With EAM (force field), we obtain for Al₅Ta (R3̄c) (remark: doubtful: it relaxed to a cell whose proportions differ from the given one's by over 8%) a mean atomic volume of 17 Å³ per atom.
With PBEsol, we obtain for NbSe₅Ta (Pm) a mean atomic volume of 28 Å³ per atom.